Computed values

When LiNiPO4 (Pnma) is calculated with r2SCAN+U, the average atomic basin volume of lithium from Bader analysis is 3.0 Å³, the average atomic basin volume of nickel from Bader analysis is 9.1 Å³, the average atomic basin volume of phosphorus from Bader analysis is 2.8 Å³ and the average atomic basin volume of oxygen from Bader analysis is 13.4 Å³. When Hf7 Sc1 (#71) is calculated with DFT-r2SCAN, the average atomic basin volume of scandium from Bader analysis is 13.6 Å³ and the average atomic basin volume of hafnium from Bader analysis is 24.0 Å³.